First-principles data

* a-InGaZnO (In:Ga:Zn = 3:2:1), Ga atom (bonded to 4 O; 3.37 Å from the defect) at interstitial H (charge -1; as H on metal; nearest metals In at 1.9 Å, In at 1.9 Å, Zn at 2.3 Å, In at 2.7 Å and Ga at 3.3 Å): DFT-r2SCAN (remark: not checked against measurements; a learned potential made the glass; usually not the lowest form at this charge; without the cell's charged background, about 0.2 eV higher per unit of positive charge; with the core hole its sign may differ) Ga 1s BE shift (initial state only) vs. mean Ga BE of the defect-free film 0.27 eV, initial-state contribution to the Ga 1s binding energy shift, referenced to the same atom with no defect present 0.31 eV
* amorphous In-Ga oxide (In:Ga = 1:5), Ga atom (bonded to 4 O; 3.57 Å from the defect) at an O vacancy (charge 0; the missing O was bonded to 2 In and 2 Ga; nearest metals Ga at 1.0 Å, Ga at 2.2 Å, In at 2.2 Å, In at 2.8 Å and Ga at 3.2 Å): DFT-r2SCAN (remark: not checked against measurements; a learned potential made the glass; with the core hole its sign may differ) Ga 1s BE shift (initial state only) vs. mean Ga BE of the defect-free film -0.11 eV, initial-state contribution to the Ga 1s binding energy shift, referenced to the same atom with no defect present -0.17 eV
* a-InGaZnO (In:Ga:Zn = 1:3:6), Ga atom (bonded to 4 O; 3.95 Å from the defect) at interstitial H (charge +1; as a hydroxyl; nearest metals Zn at 2.5 Å, Zn at 2.5 Å, Zn at 2.6 Å, Ga at 3.1 Å and In at 3.6 Å): DFT-r2SCAN (remark: not checked against measurements; a learned potential made the glass; includes a lasting rearrangement of the glass; without the cell's charged background, about 0.2 eV higher per unit of positive charge; with the core hole its sign may differ) Ga 1s BE shift (initial state only) vs. mean Ga BE of the defect-free film 0.43 eV, initial-state contribution to the Ga 1s binding energy shift, referenced to the same atom with no defect present 0.18 eV
* a-InGaZnO (In:Ga:Zn = 1:2:1), Ga atom (bonded to 5 O; 3.50 Å from the defect) at an O vacancy with one H 3.9 Å away (charge -1; as H on metal; the missing O was bonded to 2 Ga and 1 Zn; the metals nearest to the vacant site are Ga at 1.3 Å, Ga at 2.1 Å, In at 2.1 Å, Ga at 3.3 Å and Ga at 3.4 Å): DFT-r2SCAN (remark: not checked against measurements; a learned potential made the glass; metals trap two of the electrons, and in HSE06 such forms are almost never as stable as charge +1; without the cell's charged background, about 0.2 eV higher per unit of positive charge; with the core hole its sign may differ) Ga 1s BE shift (initial state only) vs. mean Ga BE of the defect-free film 0.21 eV, initial-state contribution to the Ga 1s binding energy shift, referenced to the same atom with no defect present -0.09 eV
* amorphous InGaZnO4, Ga atom (bonded to 5 O; 3.45 Å from the defect) at an O vacancy with one H 4.1 Å away (charge -1; as H on metal; the missing O was bonded to 2 Ga and 1 Zn; the metals nearest to the vacant site are In at 2.0 Å, In at 2.1 Å, In at 2.4 Å, Ga at 2.8 Å and Ga at 3.5 Å): DFT-r2SCAN (remark: not checked against measurements; a learned potential made the glass; it may ionize in a larger cell; metals trap two of the electrons, and in HSE06 such forms are almost never as stable as charge +1; without the cell's charged background, about 0.2 eV higher per unit of positive charge; with the core hole its sign may differ) Ga 1s BE shift (initial state only) vs. mean Ga BE of the defect-free film -0.07 eV, initial-state contribution to the Ga 1s binding energy shift, referenced to the same atom with no defect present -0.12 eV
* Ga-Zn-O in the amorphous phase (Ga:Zn at. ratio 1:2), Ga atom (bonded to 4 O; 3.72 Å from the defect) at an O vacancy (charge +2; the missing O was bonded to 1 Ga and 3 Zn; nearest metals Zn at 2.3 Å, Zn at 2.4 Å, Zn at 2.7 Å, Ga at 3.0 Å and Ga at 3.5 Å): DFT-r2SCAN (remark: not checked against measurements; a learned potential made the glass; without the cell's charged background, about 0.2 eV higher per unit of positive charge; with the core hole its sign may differ) Ga 1s BE shift (initial state only) vs. mean Ga BE of the defect-free film -0.13 eV, initial-state contribution to the Ga 1s binding energy shift, referenced to the same atom with no defect present -0.12 eV
* amorphous form of Ga2O3, Ga atom (bonded to 5 O; 2.66 Å from the defect) at interstitial H (charge -1; as a hydroxyl; nearest metals Ga at 2.3 Å, Ga at 2.5 Å, Ga at 2.7 Å, Ga at 2.8 Å and Ga at 3.0 Å): DFT-r2SCAN (remark: not checked against measurements; a learned potential made the glass; metals trap two of the electrons; includes a lasting rearrangement of the glass; without the cell's charged background, about 0.2 eV higher per unit of positive charge; with the core hole its sign may differ) Ga 1s BE shift (initial state only) vs. mean Ga BE of the defect-free film -0.58 eV, initial-state contribution to the Ga 1s binding energy shift, referenced to the same atom with no defect present 0.06 eV
* Ga-Zn-O in the amorphous phase (Ga:Zn at. ratio 2:1), Ga atom (neighbours O at 1.83, 1.85, 1.87 and 1.88 Å; nearest metal Ga at 2.87 Å; 3.97 Å from the defect) at interstitial H (charge +1; as a hydroxyl; nearest metals Ga at 2.3 Å, Ga at 2.4 Å, Ga at 2.6 Å, Zn at 2.6 Å and Zn at 3.0 Å): DFT-r2SCAN (remark: not checked against measurements; a learned potential made the glass; without the cell's charged background, about 0.2 eV higher per unit of positive charge; with the core hole its sign may differ) Ga 1s BE shift (initial state only) vs. mean Ga BE of the defect-free film 0.08 eV, initial-state contribution to the Ga 1s binding energy shift, referenced to the same atom with no defect present 0.37 eV